(0001) surface of β-Si3N4 bearing 6.0 NH2 and 6.0 NH per nm², recoil ejection of NH2 from the surface, NH2 with 1 N-Si bond to the surface given 5.573 eV of translational energy straight out along the normal, its N starting 0.86 Å under the highest atom, single run in a 1.50 nm² cell at 0 K by r2SCAN molecular dynamics -> force pulling the NH2 back (at 6.61 fs) 3.86 eV/Å, force pulling the NH2 back (at 14.99 fs) 3.29 eV/Å, force pulling the NH2 back (at 26.63 fs) 2.10 eV/Å, force pulling the NH2 back (at 44.63 fs) 0.43 eV/Å, force pulling the NH2 back (at 67.13 fs) 0.29 eV/Å, force pulling the NH2 back (at 95.63 fs) 0.10 eV/Å